Computed values

cubic Ir4 Zn1 Zr1 (space group No. 216) (6 GPa) was studied in MACE-MPA-0 (machine-learned potential), where its volume equals 16.0 Å³/atom. Within DFT (PBE), CoNiCu (space group Fmm2) is found to have a lattice constant a of 2.609 Å, a lattice constant b of 4.148 Å, a lattice constant c of 12.61 Å, a density of 8.820 g/cm³ and a mean distance to the nearest neighbour of 2.426 Å. Within PBE+D3(BJ), ε-InSe is found to have an elastic constant C33 of 33.20 GPa and an elastic constant C44 of 10.31 GPa. Within PET-OMat-S (machine-learned potential), trigonal Cd2 Se1 Sn1 Te2 (space group No. 164) is found to have an elastic constant C44 of 23.13 GPa, a Poisson's ratio (Hill average) of 0.306, a longitudinal speed of sound in a polycrystal of 3.333 km/s, a transverse speed of sound in a polycrystal of 1.763 km/s and an elastic Debye temperature of 192.6 K.